{"compound": "GaAl2Te3", "space_group": "C2/m", "method": "r²SCAN+D3(BJ)", "E_f [eV/atom]": -0.44}
{"compound": "Hf₃SnCGe₃", "space_group": "#156", "method": "HSE06", "remark": "without LO-TO splitting", "highest Γ-point phonon frequency [1/cm]": 664}
{"compound": "BaRu", "space_group": "P63/mmc", "method": "HISS", "computed bandgap energy [eV]": 0.00}
{"compound": "Ti4AuCu", "space_group": "P4/mmm", "system": "on the lattice of Ti4NiCu", "method": "HISS", "computed bandgap energy [eV]": 0.00}
{"compound": "V-Ru-Cu-Zn compound VRuCuZn", "space_group": "#216", "method": "optB88-vdW", "net magnetic moment μ [μB per atom]": 0.17}
{"compound": "Ba-Mg-Ga compound BaMgGa₃", "space_group": "#119", "method": "r²SCAN+rVV10", "density of states within about 0.2 eV of the Fermi energy [states/eV per atom]": 0.339}
{"compound": "AlGa₃S₆ (aluminum gallium sulfide)", "space_group": "#1", "method": "PET-OMat-S+D3(BJ) (machine-learned potential)", "isotropic shear modulus μ (Hill approximation) [GPa]": 28.02, "Young's modulus (Voigt–Reuss–Hill average) [GPa]": 67.63, "Γ-point frequency of the computational cell's topmost phonon branch [1/cm]": 492.5, "ΔE_mix vs. Cc Ga₂S₃ and Cc Al₂S₃ [meV atom⁻¹]": 2.012, "ν (Hill average)": 0.207, "aggregate compressional wave velocity VP [km/s]": 4.758}
{"compound": "CdCu₂SiSeTe₃", "space_group": "#8", "method": "BLYP", "harmonic mean of the directional hole effective masses [m0]": 0.140}
{"compound": "Zn₄InGaO₇ (zinc indium gallium oxide)", "space_group": "#194", "method": "GGA-PBEsol", "lowest zone-centre optic mode frequency (negative when imaginary) [1/cm]": 25.11}
{"compound": "KRb2BP2", "space_group": "I4/mmm", "method": "GGA-PBEsol", "lowest zone-centre optic mode frequency (negative when imaginary) [1/cm]": -50.63}
{"compound": "NbV3Ni8", "space_group": "Immm", "system": "+1% biaxial strain in the (001) plane", "method": "MS-PBEl", "mean atomic volume [Å^3/atom]": 11.9}
{"compound": "Sc₂Ba₂P₂N", "space_group": "#139", "method": "LDA", "remark": "doubtful: it includes the strain energy of another functional's geometry", "E_f [eV/atom]": -1.47}
{"compound": "TaNi2Al", "space_group": "Fm-3m", "system": "+0.5% biaxial strain in the (001) plane", "method": "HSE06", "remark": "without LO-TO splitting", "highest Γ-point phonon frequency [1/cm]": 306}
{"compound": "LiSrP", "space_group": "R-3m", "method": "SOGGA", "conduction-band effective mass [m0]": 0.23}
{"compound": "Ca-La-Zn-In compound CaLaZn₃In", "space_group": "#156", "method": "GGA-PBEsol", "B0 [GPa]": 49}
{"compound": "LiAl₂NbO₆ (lithium aluminum niobium oxide)", "space_group": "#146", "method": "evGW@r²SCAN", "computed minimum direct band gap [eV]": 6.595}